compound; symmetry; method; DOS within ~0.2 eV of EF [states/eV per atom]
CuZr6P2; P-62m, #189; WC; 0.952